Simulation summary

At the optB88-vdW level, monoclinic Sn₂ZrSe₆ (space group C2/m, #12) shows an electronic DOS in a window of about ±0.2 eV centered on the Fermi energy of 0.193 states/eV per atom.
According to DFT-HSE06, NiRhAl2 (space group P4/mmm) has an electronic DOS in a window of about ±0.2 eV centered on the Fermi energy of 0.355 states/eV per atom, a Fermi velocity averaged over the Fermi surface of 7.124 10⁵ m/s, a second-order elastic constant C11 of 330.8 GPa, a second-order elastic constant C12 of 85.88 GPa, a second-order elastic constant C13 of 149.0 GPa and a second-order elastic constant C33 of 301.8 GPa.
According to DFT-r2SCAN, monoclinic Au₃Pt (space group C2/m, #12) ((001) in-plane biaxial strain of -2.4%) has an electronic DOS in a window of about ±0.2 eV centered on the Fermi energy of 0.356 states/eV per atom, a Fermi velocity averaged over the Fermi surface of 8.676 10⁵ m/s, a strain-induced change in total energy of 5.795 meV/atom and a mean in-plane stress σ∥ (positive = tensile) of -2.462 GPa.
According to BLYP, tetragonal ScY₂MgAs (space group P4/mmm, #123) has an electronic DOS in a window of about ±0.2 eV centered on the Fermi energy of 1.270 states/eV per atom.
At the optB88-vdW level, HfZrMoCu (space group F-43m) (on the lattice of HfZrMoIr) shows an electronic DOS in a window of about ±0.2 eV centered on the Fermi energy of 0.708 states/eV per atom and a Fermi velocity averaged over the Fermi surface of 4.203 10⁵ m/s.
At the DFT-HSE06 level, tetragonal MoNb₂Zr (space group P4/mmm, #123) shows an electronic DOS in a window of about ±0.2 eV centered on the Fermi energy of 0.910 states/eV per atom, a Fermi velocity averaged over the Fermi surface of 4.641 10⁵ m/s, a Hill shear modulus of 55.32 GPa, a VRH Young's modulus of 148.8 GPa, a second-order elastic constant C11 of 305.9 GPa and a second-order elastic constant C12 of 88.39 GPa.
At the SCAN+rVV10 level, hexagonal Al₄Sc₃Ge₂ (space group P-62m, #189) shows an electronic DOS in a window of about ±0.2 eV centered on the Fermi energy of 0.480 states/eV per atom.
According to r²SCAN+rVV10, hexagonal AlAuHf (space group P6₃/mmc, #194) (with the lattice vectors of NbAuAl) has an electronic DOS in a window of about ±0.2 eV centered on the Fermi energy of 0.696 states/eV per atom.
At the DFT-HSE06 level, hexagonal SnGaTi₄ (space group P-6m2, #187) ((11-20) in-plane biaxial strain of -4.5%) shows an electronic DOS in a window of about ±0.2 eV centered on the Fermi energy of 0.632 states/eV per atom, a strain-induced change in total energy of 63.66 meV/atom and a mean in-plane stress σ∥ (positive = tensile) of -14.62 GPa.
At the DFT-HSE06 level, tetragonal Ti₃NbGe₂ (space group I4mm, #107) shows an electronic DOS in a window of about ±0.2 eV centered on the Fermi energy of 0.584 states/eV per atom.
At the DFT-HSE06 level, tetragonal CoScSi (space group P4/nmm, #129) shows an electronic DOS in a window of about ±0.2 eV centered on the Fermi energy of 0.294 states/eV per atom.
At the DFT-HSE06 level, rhombohedral CoHfGe₂Si₂ (space group R3m, #160) shows an electronic DOS in a window of about ±0.2 eV centered on the Fermi energy of 0.207 states/eV per atom.
According to DFT-PBEsol, orthorhombic Sn₂InCuBa (space group Imm2, #44) has an electronic DOS in a window of about ±0.2 eV centered on the Fermi energy of 0.296 states/eV per atom, a Hill shear modulus of 28.01 GPa, a VRH Young's modulus of 71.74 GPa, an intraband plasma frequency ωp (isotropic average) of 4.021 eV, a ρ0λ averaged over transport directions of 23.20 10⁻¹⁶ Ω m² and a VRH Poisson's ratio of 0.281.
According to BLYP, tetragonal SnGe (space group P4/nmm, #129) has an electronic DOS in a window of about ±0.2 eV centered on the Fermi energy of 0.542 states/eV per atom and a Fermi velocity averaged over the Fermi surface of 9.766 10⁵ m/s.
At the DFT (LDA) level, hexagonal titanium (space group P6/mmm, #191) shows an electronic DOS in a window of about ±0.2 eV centered on the Fermi energy of 1.051 states/eV per atom and a Fermi velocity averaged over the Fermi surface of 2.223 10⁵ m/s.
According to DFT-PBEsol, orthorhombic CuRu₄Ti₃ (space group Pmmm, #47) (with the lattice vectors of Ti₃Ru₄Al) has an electronic DOS in a window of about ±0.2 eV centered on the Fermi energy of 0.711 states/eV per atom.